Simulation summary

Al₂SrTe₄ in I422, #97 was studied in GGA-PBEsol, where its lowest optical phonon at the zone centre (negative if imaginary) equals 37.16 cm⁻¹, its mean electronic relative permittivity equals 8.062 and its long-wavelength refractive index (mean over directions) equals 2.839.
Within HSE06+BSE, KLiTe in P6̄m2, #187 is found to have a refractive index at 589 nm with excitons of 2.529.